- NaCl-type HfC, neutral vacant carbon site, 32-atom cell: r2SCAN meta-GGA density of electronic states g(E) within roughly 0.4 eV on either side of the Fermi level 0.165 states/eV per atom
- SbVS$_{4}$ (P-6m2, #187), substitutional hafnium impurity at the vanadium site, 1 in 4: PBE+D3(BJ) density of electronic states g(E) within roughly 0.4 eV on either side of the Fermi level 0.454 states/eV per atom, spin polarization near E$_{F}$ 5.74 %, total spin moment m$_{s}$ of the cell 3.452 Bohr magnetons, maximum site-projected spin moment 1.024 Bohr magnetons
- HfZrS$_{2}$Te$_{2}$ (Pm, #6), substitutional arsenic impurity at the sulfur site (site 2 of 4), 12.5% As: PBE+D3(BJ) density of electronic states g(E) within roughly 0.4 eV on either side of the Fermi level 0.236 states/eV per atom
- AuPdSn2 (P-3m1), Ga substituting for Pd, 1 in 9: DFT (PBE) density of electronic states g(E) within roughly 0.4 eV on either side of the Fermi level 0.408 states/eV per atom
- V$_{2}$Si$_{3}$C$_{5}$ (P3m1, #156), neutral carbon-on-silicon antisite (site 3 of 3), 40-atom cell: r2SCAN meta-GGA density of electronic states g(E) within roughly 0.4 eV on either side of the Fermi level 0.341 states/eV per atom, spin polarization near E$_{F}$ 18.21 %, maximum site-projected spin moment 0.291 Bohr magnetons
- VMoN$_{2}$ (P-3m1, #164), substitutional oxygen impurity at the nitrogen site, 1 in 18: DFT (PBEsol) density of electronic states g(E) within roughly 0.4 eV on either side of the Fermi level 0.474 states/eV per atom
- TiMoAl$_{10}$ (R-3, #148), substitutional tin impurity at the aluminum site (next to 9 Al and 3 Ti), 1 in 40: DFT (PBE) density of electronic states g(E) within roughly 0.4 eV on either side of the Fermi level 0.384 states/eV per atom
- ordered NbAs$_{0.25}$P$_{0.75}$ (Pmm2, #25), substitutional zirconium impurity at the niobium site (site 3 of 4), under -2% of biaxial strain in the (001) plane ({001} on the underlying tetragonal axes), 25% Zr: LAK density of electronic states g(E) within roughly 0.4 eV on either side of the Fermi level 0.497 states/eV per atom
- BaIn$_{4}$Si$_{3}$ (P4/mmm, #123), substitutional arsenic impurity at the silicon site (8-fold site), 16.7% As: DFT (PBE) density of electronic states g(E) within roughly 0.4 eV on either side of the Fermi level 0.448 states/eV per atom
- rock-salt AlAs (Fm-3m), neutral As vacancy, 54-atom cell: LAK density of electronic states g(E) within roughly 0.4 eV on either side of the Fermi level 0.254 states/eV per atom
- CdGe$_{2}$SiTe$_{5}$ (P3m1, #156), substitutional lithium impurity at the cadmium site, 1 in 4: rev-vdW-DF2 density of electronic states g(E) within roughly 0.4 eV on either side of the Fermi level 0.536 states/eV per atom
- VFe$_{3}$N (P4/mmm, #123): optB88-vdW (remark: doubtful) density of electronic states g(E) within roughly 0.4 eV on either side of the Fermi level 1.092 states/eV per atom, spin polarization near E$_{F}$ -8.55 %, maximum site-projected spin moment 2.391 Bohr magnetons
- TiWRh2 (P4/mmm), Mo substituting for W, 12.5% Mo: DFT (PBE) density of electronic states g(E) within roughly 0.4 eV on either side of the Fermi level 0.881 states/eV per atom
- rock-salt ZrN (Fm-3m, #225), substitutional carbon impurity at the nitrogen site, 6.25% C: DFT (PBEsol) density of electronic states g(E) within roughly 0.4 eV on either side of the Fermi level 0.311 states/eV per atom
- VMo3Te4S4 (Pm): vdW-DF-cx density of electronic states g(E) within roughly 0.4 eV on either side of the Fermi level 0.413 states/eV per atom
- V$_{2}$TaNbO$_{8}$ (Pmm2, #25): DFT (PBEsol) density of electronic states g(E) within roughly 0.4 eV on either side of the Fermi level 0.319 states/eV per atom, spin polarization near E$_{F}$ 65.40 %, maximum site-projected spin moment 1.580 Bohr magnetons, ΔE$_{mix}$ vs. Pmma VNbO$_{4}$ and Pmma VTaO$_{4}$ -2.462 meV per atom